compound & system & functional & remark & result \\
\hline
InGaZnO4 in the amorphous phase & O atom (bonded to 1 In, 1 Ga and 1 Zn; 2.62 Å from the defect) at an O vacancy holding one H (charge -1; as H on metal; the missing O was bonded to 2 Ga and 1 Zn; nearest metals In at 2.0 Å, In at 2.1 Å, In at 2.4 Å, Ga at 2.8 Å and Ga at 3.5 Å) & HSE06 on r2SCAN geometries & such values missed their lab check; a learned potential made the glass; it may ionize in a larger cell; metals trap two of the electrons, and in HSE06 such forms are almost never as stable as charge +1 & C_Q(¹⁷O) 6.35 MHz \\
monoclinic HfO2 & Te dopant on an O site (Te_O), charge 0, on the O site with 3 Hf at 2.04 to 2.14 Å, atom: O with 3 Hf at 2.03 to 2.38 Å, 2.8 Å from the defect & r2SCAN ΔSCF & such values missed their lab check & oxygen 1s core-electron binding energy minus its value at the same site in the defect-free lattice -0.57 eV; O 1s XPS chemical shift vs. the mean of all oxygen sites in the defect-free crystal -0.82 eV; initial-state O 1s binding-energy shift with respect to the corresponding site in the pristine crystal -0.31 eV; core-hole screening component of the oxygen 1s XPS chemical shift vs. the same crystallographic site in the defect-free crystal -0.26 eV \\
the gas-phase ion-pair formation e⁻ + SiH2(OMe)2 → SiH2(OMe)⁺ + OCH3⁻ + e⁻ & - & r2SCAN-D4//ωB97X-D3(BJ) & not checked against measurements & reaction threshold energy from thermochemistry at 0 K 10.46 eV \\
the gas-phase reaction ZnCpMe → ZnCp + Me & - & a collision-limit estimate on ωB97M(2)//PBE0-D3(BJ) & not checked against measurements & upper limit of log10 k∞ (k∞ in s⁻¹) at 200 °C -15.5; upper limit of log10 k∞ (k∞ in s⁻¹) at 300 °C -9.5; upper limit of log10 k∞ (k∞ in s⁻¹) at 400 °C -5.4 \\
OH/H2O-terminated GaN(0001), with OH on 3/4 and H2O on 1/4 of the topmost Ga atoms & reaction OH* + aniline → NHPh* + H2O, 1.05 nm² supercell, gas pressure 10 Pa & transition-state theory on optB88-vdW//r2SCAN+rVV10 & r2SCAN+rVV10 missed its lab check on sticking probabilities; other bonds change too; the polar slab has an unscreened field; the slab has a lower form & Arrhenius activation energy for reaction from the adsorbed state (250 °C) 1.17 eV; log10 of the rate constant from the adsorbed state in s⁻¹ at 250 °C -1.2; log kb (base 10, backward reaction, s⁻¹) at 250 °C 5.2; log10 of the reactive sticking coefficient at 250 °C -11.7 \\
gas-phase reaction Rh(EtCp)(cod) → Rh(cod) + EtCp & cod: 1,5-cyclooctadiene & CCSD(T)//PBE0-D3(BJ) & not checked against measurements & molar enthalpy of reaction at 298 K 417.2 kJ/mol \\
reaction dmap* + H2O* → Hdmap* + OH* on Cu(111) & Hdmap: 1-dimethylamino-2-propanol, dmap: 1-dimethylamino-2-propoxide & harmonic transition-state theory on r2SCAN+rVV10//rev-vdW-DF2 & the same calculation in rev-vdW-DF2 missed its lab check on barriers & log10 of the forward reaction rate per site in s⁻¹ at unit coverages and 200 °C 8.1; log10 of the forward reaction rate per site in s⁻¹ at unit coverages and 300 °C 8.5; log10 of the forward reaction rate per site in s⁻¹ at unit coverages and 400 °C 8.9; log10(k_rev/s⁻¹) at 300 °C, per site at unit coverages 12.2 \\
a-Al2O3 with an OH site density of 7.2 sites/nm² & reaction [C2H5O]* + Hf(NMe2)4 → NMe2* + [C2H5O]Hf(NMe2)3 (Hf(NMe2)4 = tetrakis(dimethylamido)hafnium) at a full inhibitor layer of ethanol (bound by EtOH + OH* → C2H5O* + H2O; 5.4 per nm²), 1.11 nm² supercell & optB88-vdW//r2SCAN+rVV10 & not checked against measurements; one patch of a glass that a learned potential made; the separated products may be too high; the slab has a lower form & ΔEr for non-interacting reactants going to non-interacting products 0.94 eV \\
bare NiSi(010), in the setting Pnma, whose b is the shortest axis & Cl atom (bonded to Sn) of intact adsorbed SnCl4, coverage 0.89 per nm² & r2SCAN ΔSCF on r2SCAN+rVV10 geometries & not checked against measurements; the thin slab distorts; the surface is metastable, as it has a lower form; partly dissociated, with a bond stretched by over 18%; at best metastable, as a reacted form is lower & Cl 2p3/2 XPS shift due to initial-state effects, relative to Sn-bound Cl in SnCl4 vapor, after adding the work function of the surface without adsorbate -0.90 eV \\
second intermediate in the aqueous cleavage of the Si-O bond of Si(OSi(OH)3)(OH)2-OSi(OH)3 (a cluster model of SiO2) by water & 3 further explicit waters, in pure water, associative path; at this point: adduct & B3LYP-D4/C-PCM & - & d(Si–O) for the bond to the leaving group 2.008 angstrom \\
polar orthorhombic (Pca21) Hf0.5Zr0.5O2 with Gd on 6.25% of the cation sites and compensating vacancies on 1.56% of the O sites & (001) film at 0% biaxial strain, one quasi-random Hf15Zr15Gd2O63 cell, single domain, axis 1 the long one and 3 along the polarization as counted from fluorite & r2SCAN+rVV10 & not checked against measurements & stiffness matrix element C11 371 GPa; stiffness matrix element C22 380 GPa; stiffness matrix element C33 374 GPa; stiffness matrix element C23 125 GPa; stiffness matrix element C13 115 GPa; stiffness matrix element C12 148 GPa \\
Si(111) whose top-layer Si atoms each carry one F & etch step (*Si)3Si• + NF3(g) → (*Si)3SiF + NF2(g) (the dangling bond taking F from NF3), 1.15 nm² surface cell & HSE06-D3(BJ)//r2SCAN+rVV10 with a ωB97M-V cluster correction & not checked against measurements & E_ads before reaction (negative = bound) -0.13 eV; energy change of reaction, separated reactants to products after desorption -3.22 eV; ΔE_rxn (separated reactants → adsorbed products, before desorption) -3.31 eV; desorption energy (E_des) of the gas-phase product 0.09 eV \\
c-C5H5(a) → c-[CCHCHCHCH](a) + H(a) on Ni(111) & - & harmonic transition-state theory on RPBE//rev-vdW-DF2 & - & log10(k1/s⁻¹), forward step, T = 200 °C 1.2; log10(k1/s⁻¹), forward step, T = 300 °C 3.4; log10(k1/s⁻¹), forward step, T = 400 °C 4.9; log10(k_rev/s⁻¹) at 300 °C, per site at unit coverages 9.0 \\
Td-NbIrTe4 & r2SCAN-relaxed structure, a < b < c & HSE06 + Boltzmann transport with a constant relaxation time & the same calculation in r2SCAN missed its lab check on Hall coefficients for a constant mean free path; without dispersion, so weakly bound layers or chains may lie too far apart; its Fermi surface is small, so slight doping could change this greatly; this method found a gap on its coarse mesh, which may be false; so anisotropic that a polycrystal's value can lie far from the mean & ordinary Hall effect (OHE) coefficient in a weak a-axis magnetic field at 295 K (negative for electrons) 898 ×10⁻¹⁰ m³/C; normal Hall coefficient at 295 K (low field along b, negative for n-type conduction) 331 ×10⁻¹⁰ m³/C; normal Hall coefficient at 295 K in a weak magnetic field parallel to c (negative for n-type conduction) -175 ×10⁻¹⁰ m³/C; low-field ordinary Hall constant at 295 K, averaged over field directions (positive if hole-like) 352 ×10⁻¹⁰ m³/C \\
gas-phase dissociative electron attachment e⁻ + V(OMe) → V⁻ + OCH3 & - & CCSD(T)//ωB97X-D3(BJ) & not checked against measurements & reaction threshold energy from thermochemistry at 0 K 3.50 eV \\
a-SiO2 with an OH site density of 4.1 sites/nm² & inhibitor layer of 1-hexene (bound by BuCHCH2 + H* → C6H13*), 1.45 nm² supercell & r2SCAN+rVV10 & this method missed its lab check on layers' densities and losses; one patch of a glass that a learned potential made; the slab has a lower form; this layer may not form & differential reaction energy per molecule between coverages of 0 and 0.7 nm⁻² -1.29 eV; differential reaction energy per molecule between coverages of 0.7 and 1.4 nm⁻² -1.12 eV; differential reaction energy per molecule between coverages of 1.4 and 2.1 nm⁻² -1.15 eV; differential reaction energy per molecule between coverages of 2.1 and 2.8 nm⁻² -0.99 eV; differential reaction energy per molecule between coverages of 2.8 and 3.4 nm⁻² -0.83 eV; differential reaction energy per molecule between coverages of 3.4 and 4.1 nm⁻² -0.05 eV \\
wurtzite AlN with Gd on 8.33% of the cation sites & (0001) film at +1% biaxial strain, one quasi-random Al44Gd4N48 cell, uniform polarization reversal through the layered hexagonal structure & r2SCAN meta-GGA & not checked against measurements & activation barrier for ferroelectric switching 359.4 meV per formula unit; end-point energy difference of the switching path (final minus initial) at fixed dopant arrangement 0.7 meV per formula unit \\
Si-N bond scission by aqueous HCl in Si(OH)3-NHSiH3 (a model cluster for Si3N4) & associative route in 1 M pre-associated etchant with 3 extra explicit solvent waters & ωB97M-V/SMD//B3LYP-D4 & this method missed its lab check & ΔG(separated reactants → reactant complex) at 25 °C -3.1 kJ/mol; ΔG of TS1 for Si-Cl bond formation at 25 °C with respect to the separate reactants 28.6 kJ/mol; Gibbs energy of the addition intermediate at 25 °C measured from the isolated reactants 21.9 kJ/mol; ΔG(isolated reactants → transition state 2) for cleavage of the Si–N bond at 25 °C 40.9 kJ/mol; G(product complex) − G(separated reactants) at 25 °C 8.1 kJ/mol \\
a-In-Ga-O (In:Ga = 2:1) containing an H_i defect & sample-averaged, Fermi level at the conduction band minimum (n-type limit), ½H2 reference & HSE06 hybrid DFT & a learned potential made the glass; the activation energy is too high, to judge by measurements & E_form,min + E_mig (long-range), charge +1 0.08 eV \\
rhombohedral MoS2 & P dopant on a Mo site (P_Mo) & r2SCAN+rVV10 & - & Q_Bader(P), q = 0 0.76 e; Q_Bader(P), q = -1 0.77 e \\
isolated Ar⁰–Lu⁰ atom pair & lowest state found, referenced to the free atoms & scalar-relativistic PBE0 & not checked against measurements & interaction energy ΔE_int at 2.2 Å 1.859 eV; interaction energy ΔE_int at 2.4 Å 1.003 eV; interaction energy ΔE_int at 2.6 Å 0.573 eV; interaction energy ΔE_int at 2.8 Å 0.342 eV; interaction energy ΔE_int at 3 Å 0.208 eV; interaction energy ΔE_int at 3.25 Å 0.109 eV \\
cation-deficient wurtzite Al0.75Sc0.25N with 2.08% of cation sites vacant to compensate Zr on 6.25% of cation sites & fully relaxed, single Al32Sc12Zr3N48 SQS, single domain & DFT-LDA & the same calculation in r2SCAN+rVV10 missed its lab check & d33 28.0 pm/V; d31 -9.8 pm/V; d15 -2.3 pm/V; thin-film piezoelectric coefficient d33,f along c, substrate-clamped 14.96 pm/V \\
the gas-phase dissociative electron attachment e⁻ + nPrSH → CH3CH2CH2S⁻ + H & parent molecule: 1-propanethiol & CCSD(T)//ωB97X-D3(BJ) & not checked against measurements & reaction threshold energy from thermochemistry at 0 K 1.73 eV \\
unimolecular decomposition of HfCl2Br(g) to HfCl2(g) and Br(g) & - & PBE0-D3(BJ)//ωB97X-D3(BJ) & not checked against measurements & dissociation energy at 0 K 4.57 eV \\